Simulation summary

| formula | space group | case | theory | remark | result |
|---|---|---|---|---|---|
| Al-doped polar orthorhombic Hf<sub>0.75</sub>Zr<sub>0.25</sub>O<sub>2</sub> (Pca2₁) with Al on 6.25% of cation sites and charge-compensating vacancies on 1.56% of O sites | - | stress-free, one quasi-random Hf23Zr7Al2O63 cell | r²SCAN+rVV10 | - | density (ρ) 9.121 g/cm3; effective polar-mode frequency 291 cm⁻¹ |
| (Al, Ta) co-doped monoclinic Hf<sub>0.5</sub>Zr<sub>0.5</sub>O<sub>2</sub> (P21/c) with 6.25% Al and 6.25% Ta on the cation sites | - | clamped to the polar phase's (001) plane at 0% biaxial strain, in its own lowest orientation, one quasi-random Hf14Zr14Al2Ta2O64 cell | r²SCAN+rVV10 | - | density (ρ) 7.963 g/cm3; effective polar-mode frequency 342 cm⁻¹ |
| (Al, W) co-doped monoclinic HfO<sub>2</sub> (P21/c) with 6.25% Al and 3.12% W on the cation sites | - | stress-free, one quasi-random Hf29Al2WO64 cell | r²SCAN+rVV10 | - | density (ρ) 9.852 g/cm3; effective polar-mode frequency 342 cm⁻¹ |
| (Sr, Ta) co-doped monoclinic Hf<sub>0.5</sub>Zr<sub>0.5</sub>O<sub>2</sub> (P21/c) with 6.25% Sr and 12.5% Ta on the cation sites | - | stress-free, one quasi-random Hf13Zr13Ta4Sr2O64 cell | r²SCAN+rVV10 | - | density (ρ) 8.080 g/cm3; effective polar-mode frequency 333 cm⁻¹ |
| Ta | Im-3m | random substitution of tantalum by copper, 3.0 per 100 lattice sites | GGA-PBEsol | - | D<sub>calc</sub> 17.0 g/cm3; volume change relative to the perfect crystal with the same number of lattice sites (uncertainty at least 0.5 percentage points) -0.9 % |
| wurtzite Al<sub>0.67</sub>Sc<sub>0.33</sub>N co-doped with Ca (4.17% of cation sites) and Hf (4.17% of cation sites) | - | stress-free, one quasi-random Al28Sc16Hf2Ca2N48 cell | r²SCAN+rVV10 | - | density (ρ) 3.747 g/cm3; effective polar phonon frequency perpendicular to c 593 cm⁻¹; effective polar optical phonon frequency parallel to the c axis 476 cm⁻¹ |
| wurtzite GaN with Ca on 18.8% of the cation sites and compensating vacancies on 6.25% of the N sites | - | stress-free, one quasi-random Ga39Ca9N45 cell | r²SCAN+rVV10 | - | density (ρ) 5.226 g/cm3; effective polar phonon frequency perpendicular to c 484 cm⁻¹; effective polar optical phonon frequency parallel to the c axis 449 cm⁻¹ |
| W | Im-3m | random substitution of tungsten by chlorine, 6.0 per 100 lattice sites | GGA-PBEsol | many defects may have changed form on relaxing | D<sub>calc</sub> 18.6 g/cm3; volume change relative to the perfect crystal with the same number of lattice sites (uncertainty at least 0.5 percentage points) 0.3 % |
| Al3Ti | I4/mmm | antisite disorder, D022 structure, long-range order parameter 0.00, where 1 is ordered and 0 random, begun with parallel moments | GGA-PBEsol | a cell changed shape, which a film might not allow; relaxed without spin | D<sub>calc</sub> 3.34 g/cm3; volume change relative to the perfect crystal with the same number of lattice sites (uncertainty at least 0.5 percentage points) 2.9 % |
| Ir | Fm-3m | random substitution of iridium by molybdenum, 5.8 per 100 lattice sites | GGA-PBEsol | - | D<sub>calc</sub> 21.9 g/cm3; volume change relative to the perfect crystal with the same number of lattice sites (uncertainty at least 0.5 percentage points) 0.3 % |
| amorphous indium tin oxide with In:Sn = 5:1 | - | - | r²SCAN | a learned potential made the glass; this method missed its lab check | density 6.92 g/cm³ |
| solid Pb(C12H28NP2Te2)2 (C12H28NP2Te2 has SMILES CC(C)P(=[Te])(N=P([Te-])(C(C)C)C(C)C)C(C)C) | - | molecular crystal, space group C2/c, 4 formula units per primitive cell | rev-vdW-DF2 | - | D<sub>calc</sub> 2.139 g/cm3; unit cell dimension along the unique axis 9.719 Å |